crystal; symmetry; case; theory; result
Sc3Au2Cu; P4/mmm; (110) surface, 4.7 Å film; HSE06; work function φ 3.76 eV
AuNbZr₂; P4/mmm, #123; -; GGA-PBEsol; "density of states N(E) averaged over approximately E_F ± 0.2 eV 0.988 states/eV per atom; average Fermi velocity 3.789 10⁵ m/s; G_Hill 42.13 GPa; Young's modulus (Voigt–Reuss–Hill average) 114.8 GPa; c11 178.1 GPa; c12 138.2 GPa"
PbSnSe2; R-3m; (11-20) surface, 4.3 Å film; r²SCAN; E_surf 0.17 J/m2
W₂InCuO₈; P2, #3; neutral tungsten monovacancy (V_W) (site 2 of 2), 24-atom cell; HSE06; "calculated max. energy gap near E_F 1.688 eV; calculated HOMO-LUMO gap 0.810 eV; total spin magnetic moment of the cell 4 Bohr magnetons; largest atomic spin magnetic moment 0.968 Bohr magnetons"
V₃TaTi₄C₄; R3m, #160; neutral vanadium monovacancy (v_V), 24-atom cell, from the pure elements; PET-MAD-S 1.6 (machine-learned potential); energy of formation 4.38 eV
ordered Mg₀.₆Hg₀.₄Se(100) surface; I4̄m2, #119; 6.4 Å film; BLYP+D3(BJ); ionisation energy 5.02 eV
PdRhHf₄(100) surface; Cmmm, #65; 6.9 Å film; r²SCAN; density of states N(E) averaged over approximately E_F ± 0.2 eV 0.902 states/eV per atom
Al₂Rh₃IrW₂; I4mm, #107; -; LDA; calculated energy gap 0.00 eV
CdRb₂Ge; Cmcm, #63; phosphorus-on-germanium substitution (P_Ge), 1 in 8; r²SCAN; "lattice constant a 10.97 Å; b-axis lattice constant 8.454 Å; c lattice constant 6.358 Å; average nearest-neighbor distance at the 2-coordinate dopant site 2.564 Å; atomic volume change ΔΩ/Ω_0 -1.350 %"
AlGa₅P₅Sb; Pmm2, #25; neutral gallium monovacancy (V_Ga) (site 2 of 5), 24-atom cell; HSE06; calculated HOMO-LUMO gap 0.000 eV
thortveitite-type indium germanate; -; phosphorus-on-indium substitution (P_In), 1 in 6; GGA-PBEsol; energy of substitution 2.08 eV
ordered Hf₀.₂Zr₀.₈Zn; P4/mmm, #123; -; HISS; density of states N(E) averaged over approximately E_F ± 0.2 eV 0.184 states/eV per atom
Ta5Pd; Cmmm; (010) surface, 13.5 Å film; r²SCAN; E_surf 2.92 J/m2
Ru₅TaTi₄(110) surface; P4/mmm, #123; 8.7 Å film; r²SCAN; calculated energy gap 0.00 eV
KCsSe₅; Cm, #8; neutral cesium monovacancy (V_Cs), 28-atom cell; GGA-PBEsol; "mean outward relaxation of the nearest neighbours around the defect -0.073 Å; largest displacement of a host atom 0.296 Å"
Au₂MnMg; -; (110) thin film, about 9 Å thick; HSE06; magnetic moment per atom 1.16 Bohr magnetons per atom